Simulation summary

At the PBEsol on HSE06 geometries level, a native O interstitial (O_i) in hexagonal La2O3 (q = +1, S = 1/2, approximately Ci symmetry) (remark: this charge is never the stable one) shows a total lanthanum spin population of 0.03 electrons and a total oxygen spin population of 0.97 electrons.